Within r²SCAN, ordered Zr0.25Ti0.75Si2 [Amm2] (-0.75% uniaxial strain along [100]) (remark: doubtful: the average over energy may be far from the value at the Fermi level itself, and can even change the other way) is found to have a mean density of states in a window of roughly ±0.4 eV centred on EF of 0.266 states/eV per atom. HfTa3O8 [R-3] (at 1.5 GPa) was studied in r²SCAN, where its mean density of states in a window of roughly ±0.4 eV centred on EF equals 0.622 states/eV per atom. Within GGA-PBE, TaW3Si8 [I4/mmm] (+3% uniaxial strain along [001]) is found to have a mean density of states in a window of roughly ±0.4 eV centred on EF of 0.244 states/eV per atom, a ΔE vs. the undeformed cell of 16.09 meV/atom and a σ (uniaxial, tension positive) of 12.04 GPa. Within revPBE, Co3NiSi8 [Cmmm] is found to have a mean density of states in a window of roughly ±0.4 eV centred on EF of 0.268 states/eV per atom.